Rh (space group Fm$\bar{3}$m), isolated [111] nanowire with a diameter of 0.56 nm, made, 12 atoms per repeat by RPBE on rescaled r2SCAN geometries (remark: a lower magnetic state may have been missed) -> highest atom-resolved magnetic moment 1.33 μ_B, minimum atomic magnetic moment m$_{min}$ (negative when opposite to the largest moment) 1.15 μ_B, signed sum of atomic magnetic moments in the 12-atom cell 15.07 μ_B
gas-phase dissociative ionization e⁻ + MgH(OMe) → Mg(OMe) + H⁺ + 2 e⁻ by r2SCAN-D4//ωB97X-D3(BJ) (remark: not checked against measurements) -> thermochemical threshold at 0 K 16.43 eV
ZrCp(NMe2)3 adsorbed on Mo(110), with half a layer of O in threefold hollows (2×1), coverage 0.89 per nm², reacted: split into ZrC9H17N2 (on Mo and O) and C2H6N (on Mo), 1 Zr-N bond opened by vdW-DF2 (remark: not checked against measurements; other products may be lower) -> energy of reactive adsorption from the gas phase, negative for exothermic adsorption -2.12 eV
gaseous Fe(dmbd)⁻, sextet, anion of: (2,3-dimethylbutadiene)iron by B2GP-PLYP-D3(BJ)//ωB97X-D3(BJ) (remark: the quartet is spin-contaminated, so the true gap may differ much; a ground state's spin is unsure; the ion may have a lower form) -> relative electronic energy of the quartet state (sextet = 0) 0.16 eV